First-principles data

- tetragonal Nb₅Mo₄Ir (P4/mmm): r2SCAN resistivity times mean free path along worst axis 17.6 ×10⁻¹⁶ Ω m²
- monoclinic Y₅ZrN₆ (C2/m): r2SCAN mean Bader basin volume (Y) 12.9 Å³, mean Bader basin volume (Zr) 11.7 Å³, mean Bader basin volume (N) 15.5 Å³
- monoclinic CaGa₇ (C2/m): r2SCAN reflectance (450 nm) 76 %, reflectance (550 nm) 76 %, reflectance (633 nm) 74 %, reflectance (650 nm) 73 %
- orthorhombic La₆RhPd₅ (Immm): r2SCAN nearest neighbours (La–Rh) 3.09 Å, nearest neighbours (La–Pd) 3.11 Å